Task: estimate the r2SCAN result for EuCuP (europium copper phosphide) (space group #194).
Answer: log moment slope with log volume 0.03 and hydrostatic bulk modulus 78.1 GPa

Q: What does r²SCAN+U give for Bi$_{5}$MnFe$_{4}$O$_{15}$ (bismuth manganese iron oxide) (space group #1)?
A: The mean Bader basin volume (Bi) is 17.8 Å³, the mean Bader basin volume (Mn) is 7.8 Å³, the mean Bader basin volume (Fe) is 7.7 Å³ and the mean Bader basin volume (O) is 12.4 Å³.

Q: What does r2SCAN give for TbGa (space group Cmcm)?
A: The elastic constant (C11) is 113 GPa, the elastic constant (C12) is 44.8 GPa, the elastic constant (C13) is 53.2 GPa, the elastic constant (C22) is 137 GPa, the elastic constant (C23) is 37.2 GPa and the elastic constant (C33) is 126 GPa.

Task: estimate the r²SCAN+rVV10 result for Na$_{3}$AcBi$_{2}$Te$_{6}$ (sodium actinium bismuth telluride) (space group #12).
Answer: volume 33.7 Å³/atom

Q: What does r2SCAN give for Yb$_{5}$Pb$_{3}$ intermetallic (space group #193)?
A: The nearest neighbours (Yb–Pb) is 3.11 Å.

Task: estimate the r2SCAN result for Ca4YS5 (space group I4/mmm).
Answer: plasma frequency 2.73 eV, rms Fermi velocity 6.48 ×10⁵ m/s, resistivity times mean free path 45.7 ×10⁻¹⁶ Ω m², lowest plasma frequency 0.90 eV, highest plasma frequency 3.28 eV and resistivity times mean free path along best axis 32.1 ×10⁻¹⁶ Ω m²

Task: estimate the r2SCAN result for Co$_{3}$RhIr$_{12}$ intermetallic (space group #123).
Answer: magnetic moment 0.00 μB/atom

Q: What does r2SCAN give for Ca$_{2}$Co$_{5}$B$_{4}$ (calcium cobalt boride) (space group #69)?
A: The colour CIELAB (L*) is 75, the colour CIELAB (a*) is -2, the colour CIELAB (b*) is 6 and the colour CIELAB (C*) is 7.